First-principles data

1. Rb<sub>2</sub>N<sub>2</sub>F (No. 12): r²SCAN shifted to the HSE06 gap real part of the complex refractive index at 589 nm 1.98
2. Si7C (P-43m), Si 2p3/2 core level: HSE Fermi-level-referenced binding energy (BE) 99.04 eV
3. Ca6NiAs2 (P-62m): r²SCAN+rVV10 maximum ρλ over the transport axes 573 ×10⁻¹⁶ Ω m²
4. antiperovskite Sr3SnO (Pm-3m), F on O's site, in the growth that favours it most: r²SCAN+rVV10 with HSE06 band edges (remark: further charges may be stable) E<sub>form</sub> (E<sub>F</sub> at midgap) 0.28 eV
5. TiW (No. 227), Ti 2p core level, reference: titanium, in space group 194: r²SCAN chemical shift of the core level -0.37 eV, screening contribution to ΔE<sub>B</sub> 0.26 eV
6. CoNi<sub>9</sub>Sb<sub>2</sub> (No. 123): r²SCAN+SOC m<sub>L</sub>(Co) with spins along the c direction 0.083 Bohr magnetons, local orbital moment on Co for spin quantisation along the a axis 0.080 Bohr magnetons
7. Rb<sub>3</sub>AgZn<sub>2</sub>F<sub>9</sub> (No. 164): HSE calculated bandgap energy 1.19 eV
8. Sr<sub>8</sub>AuIn<sub>2</sub> (No. 12): r²SCAN DOS at the Fermi level 0.61 per eV per atom
9. Yb/InAs(110) stack: r²SCAN interfacial energy γ -3.50 J/m²
10. non-crystalline Zr<sub>0.67</sub>Pt<sub>0.33</sub>: r²SCAN (remark: a learned potential made the glass) Young's modulus E 67.778 GPa
11. ZnInGaO4 (R3m), K on In's site: DD-RSH-CAM (remark: further charges may be stable; this method failed its lab check on such levels) trap level E<sub>t</sub> − E<sub>v</sub> (0/-) 2.14 eV, trap depth E<sub>c</sub> − E<sub>t</sub> (0/-) 2.33 eV
12. V2MoIr (P4/mmm): r²SCAN T<sub>Curie</sub> 207 K, T<sub>MFA</sub> 230 K, Weiss temperature θ<sub>W</sub> 230 K, bandwidth of the spin-wave dispersion 450 meV
13. RbMoO3(IO3) (Pna21), interstitial Rb, in equilibrium with the phases into which the crystal would decompose: r²SCAN with HSE06 band edges (remark: further charges may be stable) E<sub>form</sub> (E<sub>F</sub> at midgap) 1.67 eV
14. Zr<sub>2</sub>Co<sub>12</sub>P<sub>7</sub> (No. 174): r²SCAN+SOC magnetocrystalline anisotropy constant 0.38 MJ/m³, magnetocrystalline anisotropy energy 0.094 meV per magnetic atom, anisotropy field B<sub>a</sub> 2.7 T, dimensionless magnetic hardness (κ) 1.92, upper bound on (BH)_max 26 kJ/m³
15. Sr<sub>4</sub>Pd<sub>3</sub>Pt (No. 25): r²SCAN principal component of the electric field gradient at the platinum site 17.1 ×10²¹ V/m², Pt quadrupolar asymmetry parameter η<sub>Q</sub> 0.64
16. Mg5IrAg (P4/mmm), 193Ir Mössbauer spectrum: r²SCAN quadrupole splitting ΔE<sub>Q</sub> of Ir -0.03 mm/s
17. C4H14F5InN2 (Ibam), holes: HSE06+SOC (remark: The holes are so heavy that they may hop rather than move in bands, which the calculation assumes) Seebeck coefficient at 300 K and a carrier concentration of 1e+18 cm⁻³ 768 μV K⁻¹, Seebeck coefficient at 300 K and a carrier concentration of 1e+19 cm⁻³ 570 μV K⁻¹, Seebeck coefficient at 300 K and a carrier concentration of 1e+20 cm⁻³ 372 μV K⁻¹, Seebeck coefficient at 300 K and a carrier concentration of 1e+21 cm⁻³ 174 μV K⁻¹
18. La2Ir3Al5 (Ibam): r²SCAN La quadrupolar asymmetry parameter η<sub>Q</sub> 0.11
19. Ti2IrPdGa2 (P-6m2), 193Ir Mössbauer spectrum: r²SCAN Ir quadrupolar asymmetry parameter η<sub>Q</sub> 0.00
20. VFeCoRh (No. 119): r²SCAN+SOC magnetocrystalline anisotropy constant 0.31 MJ/m³, magnetocrystalline anisotropy energy 0.032 meV per magnetic atom, anisotropy field B<sub>a</sub> 1.0 T, dimensionless magnetic hardness (κ) 0.80, upper bound on (BH)_max 118 kJ/m³
21. Cu2InGaTe2Se2 (C2), F on Se's site: HSE trap level E<sub>t</sub> − E<sub>v</sub> (+/-) 0.73 eV, trap depth E<sub>c</sub> − E<sub>t</sub> (+/-) 0.24 eV
22. PbSb2O6-type CaSb<sub>2</sub>O<sub>6</sub>, tungsten atom occupying an antimony lattice site (W<sub>Sb</sub>): DD-RSH-CAM trap depth E<sub>c</sub> − E<sub>t</sub> (+/0) 1.96 eV
23. Sr<sub>2</sub>Si(100) [Pnma]/SiO<sub>2</sub>(001) [I-42d] junction: r²SCAN+rVV10 work of separation 1.78 J/m², interfacial dipole shift -0.79 eV
24. Sr<sub>2</sub>PdCu<sub>4</sub>Sb<sub>3</sub> (No. 115): r²SCAN C44 11.9 GPa